Calculated properties

GGA-PBEsol run on tetragonal Nb2Si25C27 (I-4m2), dopant pair: middle finished: defect–defect interaction energy (negative if attractive) = -0.066 eV
GGA-PBEsol run on tetragonal Sc3S4 (I4/mmm), neutral S-site vacancy (4-fold site), scandium-rich, 35 atoms/cell finished: formation enthalpy = 0.49 eV
HSE run on orthorhombic NbCoAs (Pnma) finished: density of electronic states g(E) within roughly 0.4 eV on either side of the Fermi level = 0.500 states/eV per atom
GGA-PBEsol run on Zr4Ti4Cu3Ag (I4mm) finished: isotropic aggregate VS = 2.445 km/s, Debye temperature from elastic wave velocities = 316.6 K
HSE run on hexagonal lutetium scandate (P6_3/mmc) finished: cell parameter a = 3.521 Å, cell length c = 12.33 Å, mass density = 6.721 g/cm^3, ⟨dNN⟩ = 2.096 Å, minimum interatomic distance = 2.033 Å
r²SCAN run on Al5P2As2Sb (R3m) finished: ΔHf = -0.56 eV atom⁻¹
r²SCAN run on trigonal ZrNbCAs(11-20) surface (P-3m1), 8.4-Å-thick slab (remark: doubtful: the differences between the cells may be largely numerical noise or rounding) finished: work function φ = 3.95 eV
vdW-DF2 run on Zn3In2Ge3N8 (Pm), C substituting for N (site 2 of 8), 1 in 16 (remark: doubtful: it includes the strain energy of another functional's geometry) finished: energy of substitution = 1.93 eV
HSE run on tetragonal SrTa2Nb2O6 (P4/mmm), neutral O-site vacancy (4-fold site), 33-atom supercell, elemental reference states (remark: doubtful: it includes the strain energy of another functional's geometry) finished: formation enthalpy = 6.83 eV
GGA-PBEsol run on Zr5Ga3 (P63/mcm), Al substituting for Ga, 16.7% Al finished: density of electronic states g(E) within roughly 0.4 eV on either side of the Fermi level = 0.973 states/eV per atom
GGA-PBEsol run on tetragonal Ir4Rh3 (I4/mmm) finished: lowest Γ-point phonon frequency excluding acoustic modes (imaginary reported as negative) = 71.56 cm^-1
HSE run on Cd2HfTiO6 (R3) finished: strong-absorption edge at α = 10 × 10⁴ cm⁻¹ = 5.128 eV, reflectance at 589 nm = 11.68 %, index of refraction n for 589 nm light = 2.038, extinction coefficient κ (λ = 589 nm) = 0.000, index of refraction n for 193 nm light = 2.161, extinction coefficient κ (λ = 193 nm) = 0.812